DFT results

the gas-phase ligand exchange Co(Me-amd)2 + Al(CH3)3 → Co(Me-amd)(CH3) + Al(Me-amd)(CH3)2, Me-amd: N,N'-dimethylacetamidinate by transition-state theory with Eckart tunneling on PBE0-D3(BJ)//ωB97X-D3(BJ) (remark: not checked against measurements; in ωB97M-V at 300 °C it's limited by collisions, so only an upper bound; overstated, as the saddle lies below the reactants) → log₁₀[k∞(100 °C)/(cm³ molec⁻¹ s⁻¹)] -9.5, log₁₀[k∞(200 °C)/(cm³ molec⁻¹ s⁻¹)] -9.5, log₁₀[k∞(300 °C)/(cm³ molec⁻¹ s⁻¹)] -9.6, log₁₀[k∞(400 °C)/(cm³ molec⁻¹ s⁻¹)] -10.2
gas-phase proton-transfer reaction TiCl3I + HI → TiCl2I2 + HCl by ωB97M-V//ωB97X-D3(BJ) → Eckart tunnelling correction κ for the highest-energy TS at 100 °C 1.3, Eckart tunnelling correction κ for the highest-energy TS at 200 °C 1.2, Eckart tunnelling correction κ for the highest-energy TS at 300 °C 1.1, Eckart tunnelling correction κ for the highest-energy TS at 400 °C 1.1
bare Ru(0001), O atom (bonded to C, and to Ru of the surface; one of 3 alike) of intact adsorbed Cr(CO)6, coverage 0.99 per nm² by PBEsol ΔSCF on r²SCAN+rVV10 geometries (remark: not checked against measurements; at best metastable, as a reacted form is lower) → ΔBE(O 1s) vs. O bonded to C in Cr(CO)6(g) (adsorbate-free surface work function Φ added) -3.75 eV
otherwise hydrogen-terminated diamond(110), reaction C2H4(g) → C2H4* (addition to dangling bonds; one C atom bonds to each site) at two top atoms that face each other across a trough (bare C and bare C), surface supercell of 1.07 nm² by HSE06-D3(BJ)//r²SCAN+rVV10 (remark: r2SCAN+rVV10 missed its lab check on barriers) → barrier height referenced to the adsorbed state 0.41 eV, energy of the transition state above the separated reactants 0.21 eV, barrier for the reverse reaction 4.11 eV, ΔE‡_overall, largest rise from any state to a subsequent one 0.41 eV